Simulation summary

With HSE06 on r2SCAN geometries, we obtain for an O atom (bonded to 3 In; 3.64 Å from the defect) at interstitial H (charge +1; as a hydroxyl; nearest metals In at 2.5 Å, In at 2.7 Å, In at 2.9 Å, In at 3.2 Å and In at 3.3 Å) in amorphous In-Ga oxide (In:Ga = 3:1) (remark: such values missed their lab check; a learned potential made the glass) a C_Q(¹⁷O) of 5.31 MHz. With LAK on r2SCAN geometries, we obtain for an O atom (bonded to 2 In and 2 Zn; to 1 In and 3 Zn without the defect; 3.03 Å from the defect) at an O vacancy with one H 3.9 Å away (charge -1; as H on metal; the missing O was bonded to 1 In and 3 Zn; the metals nearest to the vacant site are In at 1.7 Å, Zn at 1.8 Å, In at 2.4 Å, In at 2.5 Å and Zn at 3.2 Å) in a-In-Zn-O (cation ratio In:Zn = 1:2) (remark: such values missed their lab check; a learned potential made the glass; it may ionize in a larger cell; metals trap two of the electrons, and in HSE06 such forms are almost never as stable as charge +1; includes a lasting rearrangement of the glass) a C_Q(¹⁷O) of 2.69 MHz. Calculations on an O atom (bonded to 1 In and 3 Ga; 2.93 Å from the defect) at an O vacancy holding one H (charge +1; as H on metal; the missing O was bonded to 1 In and 2 Ga; nearest metals Ga at 2.1 Å, In at 2.5 Å, Ga at 2.6 Å, Ga at 3.2 Å and Ga at 3.4 Å) in amorphous oxide with a metal composition of In:Ga:Zn = 1:4:1 with r²SCAN (remark: such values missed their lab check; a learned potential made the glass) yield a C_Q(¹⁷O) of 3.13 MHz and an asymmetry parameter η of the electric field gradient tensor of 0.82. Calculations on an O atom (bonded to 1 In and 2 Ga; 3.97 Å from the defect) at interstitial H (charge -1; as H on metal; nearest metals In at 1.8 Å, In at 2.2 Å, In at 2.5 Å, Ga at 3.0 Å and Ga at 3.2 Å) in a-In-Ga-O (cation ratio In:Ga = 1:1) with LAK on r2SCAN geometries (remark: such values missed their lab check; a learned potential made the glass; usually not the lowest form at this charge) yield a C_Q(¹⁷O) of 3.89 MHz. With LAK on r2SCAN geometries, we obtain for an O atom (bonded to 3 Ga; 2.11 Å from the defect) at an O vacancy holding one H (charge +1; as H on metal; the missing O was bonded to 1 In and 2 Ga; nearest metals Ga at 1.8 Å, Ga at 1.9 Å, In at 2.1 Å, Ga at 3.0 Å and Ga at 3.3 Å) in a-In-Ga-O (cation ratio In:Ga = 1:2) (remark: such values missed their lab check; a learned potential made the glass) a C_Q(¹⁷O) of 4.50 MHz. With r²SCAN, we obtain for an O atom (bonded to 1 Ga and 3 Zn; 3.79 Å from the defect) at an O vacancy (charge 0; the missing O was bonded to 2 Ga and 1 Zn; nearest metals Ga at 1.4 Å, Zn at 1.8 Å, Ga at 2.0 Å, Zn at 3.1 Å and Zn at 3.2 Å) in amorphous Ga-Zn oxide (Ga:Zn = 1:1) (remark: such values missed their lab check; a learned potential made the glass) a C_Q(¹⁷O) of 1.89 MHz and an asymmetry parameter η of the electric field gradient tensor of 0.82. With LAK on r2SCAN geometries, we obtain for an O atom (bonded to 1 In, 1 Ga and 1 Zn; 3.70 Å from the defect) at interstitial H (charge -1; as a hydroxyl; nearest metals Ga at 2.3 Å, Zn at 2.5 Å, Zn at 2.8 Å, Ga at 2.9 Å and In at 2.9 Å) in amorphous oxide with a metal composition of In:Ga:Zn = 2:3:1 (remark: such values missed their lab check; a learned potential made the glass; it may ionize in a larger cell; metals trap two of the electrons, and in HSE06 such forms are almost never as stable as charge +1) a C_Q(¹⁷O) of 4.08 MHz. With HSE06 on r2SCAN geometries, we obtain for an O atom (bonded to 2 In and 2 Zn; 2.67 Å from the defect) at interstitial H (charge -1; as H on metal; nearest metals In at 1.9 Å, In at 1.9 Å, In at 3.1 Å, In at 3.3 Å and Zn at 3.4 Å) in amorphous In-Zn oxide (In:Zn = 5:1) (remark: such values missed their lab check; a learned potential made the glass; usually not the lowest form at this charge) a C_Q(¹⁷O) of -2.55 MHz. Calculations on an O atom (bonded to 2 In and 2 Zn; 2.79 Å from the defect) at interstitial H (charge -1; as a hydroxyl; nearest metals Zn at 2.4 Å, In at 2.6 Å, In at 2.7 Å, Zn at 2.8 Å and In at 2.9 Å) in a-In-Zn-O (cation ratio In:Zn = 2:1) with r²SCAN (remark: such values missed their lab check; a learned potential made the glass; it may ionize in a larger cell; metals trap two of the electrons, and in HSE06 such forms are almost never as stable as charge +1; includes a lasting rearrangement of the glass) yield a C_Q(¹⁷O) of 3.62 MHz and an asymmetry parameter η of the electric field gradient tensor of 0.68. With HSE06 on r2SCAN geometries, we obtain for an O atom (bonded to 2 In and 2 Zn; 3.49 Å from the defect) at an O vacancy holding one H (charge -1; as H on metal; the missing O was bonded to 1 In and 3 Zn; nearest metals In at 1.6 Å, Zn at 2.0 Å, Zn at 2.0 Å, Zn at 2.2 Å and Zn at 3.1 Å) in amorphous oxide with a metal composition of In:Ga:Zn = 2:1:3 (remark: such values missed their lab check; a learned potential made the glass; it may ionize in a larger cell; metals trap two of the electrons, and in HSE06 such forms are almost never as stable as charge +1) a C_Q(¹⁷O) of 4.34 MHz. With r²SCAN, we obtain for an O atom (bonded to 1 Ga and 2 Zn; to 1 In, 1 Ga and 1 Zn without the defect; 3.05 Å from the defect) at an O vacancy (charge +2; the missing O was bonded to 1 In, 1 Ga and 1 Zn; nearest metals Ga at 1.9 Å, Zn at 2.1 Å, In at 3.0 Å, In at 3.1 Å and In at 3.4 Å) in amorphous In-Ga-Zn oxide (In:Ga:Zn = 1:2:1) (remark: such values missed their lab check; a learned potential made the glass; the structure isn't a minimum in HSE06; includes a lasting rearrangement of the glass) a C_Q(¹⁷O) of 4.25 MHz and an asymmetry parameter η of the electric field gradient tensor of 0.39. With HSE06 on r2SCAN geometries, we obtain for an O atom (bonded to 2 Ga and 1 Zn; 2.77 Å from the defect) at an O vacancy holding one H (charge +1; as H on metal; the missing O was bonded to 2 Ga and 1 Zn; nearest metals Zn at 1.7 Å, Ga at 1.8 Å, Ga at 3.1 Å, Ga at 3.3 Å and Ga at 3.3 Å) in a-Ga-Zn-O (cation ratio Ga:Zn = 2:1) (remark: such values missed their lab check; a learned potential made the glass) a C_Q(¹⁷O) of 6.05 MHz. Calculations on an O atom (bonded to 3 Ga; 3.87 Å from the defect) at interstitial H (charge -1; as H on metal; nearest metals Ga at 1.6 Å, Ga at 2.3 Å, Ga at 2.4 Å, Ga at 2.9 Å and In at 3.2 Å) in a-In-Ga-O (cation ratio In:Ga = 1:5) with HSE06 on r2SCAN geometries (remark: such values missed their lab check; a learned potential made the glass; usually not the lowest form at this charge) yield a C_Q(¹⁷O) of 6.78 MHz. With HSE06 on r2SCAN geometries, we obtain for an O atom (bonded to 2 In and 1 Ga; 2.81 Å from the defect) at an O vacancy holding one H (charge -1; as H on metal; the missing O was bonded to 1 In and 2 Ga; nearest metals Ga at 1.8 Å, In at 2.4 Å, Ga at 2.8 Å, In at 3.4 Å and Ga at 3.5 Å) in amorphous In-Ga-Zn oxide (In:Ga:Zn = 3:2:1) (remark: such values missed their lab check; a learned potential made the glass; it may ionize in a larger cell; metals trap two of the electrons, and in HSE06 such forms are almost never as stable as charge +1) a C_Q(¹⁷O) of 4.71 MHz. With r²SCAN, we obtain for an O atom (bonded to 2 In and 1 Zn at 2.00 to 2.11 Å) in amorphous oxide with a metal composition of In:Ga:Zn = 4:1:1 (defect-free, quenched sample 6) (remark: such values missed their lab check; a learned potential made the glass) a C_Q(¹⁷O) of 3.55 MHz and an asymmetry parameter η of the electric field gradient tensor of 0.73. With HSE06 on r2SCAN geometries, we obtain for an O atom (bonded to 4 Zn; 3.82 Å from the defect) at an O vacancy (charge +2; the missing O was bonded to 4 Zn; nearest metals Zn at 2.1 Å, Zn at 2.6 Å, Zn at 2.7 Å, Zn at 2.8 Å and Zn at 3.4 Å) in a-Ga-Zn-O (cation ratio Ga:Zn = 1:5) (remark: such values missed their lab check; a learned potential made the glass) a C_Q(¹⁷O) of -2.89 MHz. With HSE06 on r2SCAN geometries, we obtain for an O atom (bonded to 2 In and 1 Ga; 2.56 Å from the defect) at an O vacancy with one H 4.4 Å away (charge +1; as H on metal; the missing O was bonded to 1 In and 2 Ga; the metals nearest to the vacant site are Ga at 2.1 Å, Ga at 2.5 Å, In at 2.7 Å, In at 3.1 Å and Ga at 3.2 Å) in a-In-Ga-O (cation ratio In:Ga = 2:1) (remark: such values missed their lab check; a learned potential made the glass) a C_Q(¹⁷O) of 4.98 MHz. With HSE06 on r2SCAN geometries, we obtain for an O atom (bonded to 3 Ga at 1.83 to 1.93 Å) (the higher in coupling of 2 such) in a-Ga-Zn-O (cation ratio Ga:Zn = 5:1) (defect-free, quenched sample 8) (remark: such values missed their lab check; a learned potential made the glass) a C_Q(¹⁷O) of 5.76 MHz. Calculations on an O atom (bonded to 1 In, 2 Ga and 1 Zn; to 1 In and 2 Ga without the defect; 3.63 Å from the defect) at an O vacancy holding one H (charge -1; as H on metal; the missing O was bonded to 2 In and 2 Zn; nearest metals In at 1.6 Å, In at 2.0 Å, Zn at 2.1 Å, Zn at 3.2 Å and Zn at 3.5 Å) in amorphous oxide with a metal composition of In:Ga:Zn = 5:1:3 with HSE06 on r2SCAN geometries (remark: such values missed their lab check; a learned potential made the glass; metals trap two of the electrons, and in HSE06 such forms are almost never as stable as charge +1; the sign means little, as η is near 1) yield a C_Q(¹⁷O) of -3.66 MHz. Calculations on an O atom (bonded to 1 Ga and 2 Zn; to 1 Ga and 3 Zn without the defect; 3.77 Å from the defect) at interstitial H (charge -1; as a hydroxyl; nearest metals Zn at 2.4 Å, Zn at 2.4 Å, Zn at 2.4 Å, Zn at 2.7 Å and Ga at 2.9 Å) in a-Ga-Zn-O (cation ratio Ga:Zn = 1:2) with HSE06 on r2SCAN geometries (remark: such values missed their lab check; a learned potential made the glass; it may ionize in a larger cell; metals trap two of the electrons, and in HSE06 such forms are almost never as stable as charge +1; includes a lasting rearrangement of the glass) yield a C_Q(¹⁷O) of 3.55 MHz. With HSE06 on r2SCAN geometries, we obtain for an O atom (bonded to 1 In and 2 Ga; 3.94 Å from the defect) at interstitial H (charge -1; as a hydroxyl; nearest metals Ga at 2.4 Å, In at 2.5 Å, Ga at 2.7 Å, Zn at 2.7 Å and In at 2.7 Å) in amorphous In-Ga-Zn oxide (In:Ga:Zn = 2:1:1) (remark: such values missed their lab check; a learned potential made the glass; metals trap two of the electrons, and in HSE06 such forms are almost never as stable as charge +1; includes a lasting rearrangement of the glass) a C_Q(¹⁷O) of 6.51 MHz. Calculations on an O atom (bonded to 4 In; 1.75 Å from the defect) at interstitial H (charge -1; as a hydroxyl; nearest metals In at 2.3 Å, In at 2.6 Å, In at 2.7 Å, In at 2.9 Å and In at 3.0 Å) in amorphous In2O3 with HSE06 on r2SCAN geometries (remark: such values missed their lab check; a learned potential made the glass; metals trap two of the electrons, and in HSE06 such forms are almost never as stable as charge +1; includes a lasting rearrangement of the glass) yield a C_Q(¹⁷O) of -2.36 MHz. Calculations on an O atom (bonded to 3 Ga; 3.29 Å from the defect) at interstitial H (charge +1; as a hydroxyl; nearest metals Ga at 2.4 Å, Ga at 2.4 Å, Ga at 2.6 Å, Ga at 2.7 Å and Ga at 3.4 Å) in amorphous Ga₂O₃ with LAK on r2SCAN geometries (remark: such values missed their lab check; a learned potential made the glass) yield a C_Q(¹⁷O) of 3.12 MHz. Calculations on an O atom (bonded to 1 In, 1 Ga and 1 Zn; 3.33 Å from the defect) at interstitial H (charge -1; as H on metal; nearest metals Ga at 1.7 Å, In at 1.9 Å, In at 2.3 Å, Zn at 3.2 Å and Ga at 3.5 Å) in amorphous oxide with a metal composition of In:Ga:Zn = 3:1:2 with LAK on r2SCAN geometries (remark: such values missed their lab check; a learned potential made the glass; usually not the lowest form at this charge) yield a C_Q(¹⁷O) of 3.32 MHz.